DD-PBE0 on HSE06 geometries run on carbon (space group Fd-3m, cubic), point defect In_C, charge 0, spin 1/2, about C3v symmetry, nucleus: C with 4 C at 1.52 to 1.54 Å, 3.66 Å from the atom with the most spin, mean of 3 alike finished: isotropic ¹³C hyperfine coupling a = 6.40 MHz, axial ¹³C hyperfine coupling b (A∥ = a + 2b) = 1.66 MHz, net spin on the atom (in its Voronoi cell) = 0.010 electrons
PBEsol on HSE06 geometries run on 4H-SiC (space group P63mc), Pt on Si's site, 4H polytype, charge +1, spin 1/2, on the hexagonal site of Si, about Cs symmetry, nucleus: C with 4 Si at 1.88 to 1.89 Å, 4.79 Å from the atom with the most spin finished: isotropic ¹³C hyperfine coupling a = 10.3 MHz, axial ¹³C hyperfine coupling b (A∥ = a + 2b) = 2.46 MHz, net spin on the atom (in its Voronoi cell) = 0.024 electrons